Calculated properties

crystal, space group, method, shear modulus μ [GPa], elastic modulus [GPa], observed
tetragonal intermetallic MgZr3Pd12, P4/mmm, DFT (r2SCAN), 79, 204, -
BiZrO4, P-1, r²SCAN+D4, 61, 160, -
CaZrN2, R-3m, DFT (LDA), 140, 337, -
BaZn2O3, Cmc21, r²SCAN+rVV10, 29, 81, -
orthorhombic Y4AgSe3 (yttrium silver selenide), Cmmm, r²SCAN+rVV10, 34, 88, -
cubic intermetallic Fe13Zn3, Pm-3m, DFT (r2SCAN), 70, 185, -
orthorhombic intermetallic La3Pd4Al4, Immm, DFT (r2SCAN), 29, 80, -
tetragonal perovskite TiPbO3, -, DFT (r2SCAN), 44, 110, Young's modulus = 81 GPa (298 K)